SnMnZr (P-62m)
functional: PBE
V/N: 20 Å3/atom

ZrSi (F-43m), at 12 GPa
functional: r2SCAN
calculated band gap E_g: 0.0 eV
observed: ZrSi (B27, Pnma) at ambient pressure: band gap = 0 eV (metallic, no gap)

HfSiC2 (P63mc)
functional: PBEsol
lowest q = 0 optical phonon frequency ν_opt (minus sign if imaginary): 17.63 1/cm

VNbO4 (P21)
functional: r2SCAN
a-axis lattice constant: 5.577 Å
b-axis length: 4.692 Å
c: 5.579 Å
ρ: 5.208 g cm⁻³
interaxial angle β in the conventional cell: 114.8 °

Ti5C2N3 (I4/mmm), +1% biaxial strain in the (110) plane
functional: revTPSS
density of states N(E) averaged over approximately E_F ± 0.2 eV: 0.334 states/eV per atom

wurtzite AlP (P63mc), +2% biaxial strain in the (0001) plane, other dimensions held
functional: r2SCAN
lowest q = 0 optical phonon frequency ν_opt (minus sign if imaginary): 117.8 1/cm

rutile (TiO2), +2% uniaxial strain along [100], other dimensions held
functional: PBE
E_strained − E_unstrained: 3.254 meV/atom
applied uniaxial stress (σ > 0 for tension): 4.950 GPa

SnMgSiO5 (Amm2), +2.4% uniaxial strain along [001], other dimensions held
functional: r2SCAN
mean nearest-neighbour distance: 1.880 Å
shortest Si–X distance (X in the first shell): 1.696 Å
distance from silicon to the furthest atom in its first coordination sphere: 1.947 Å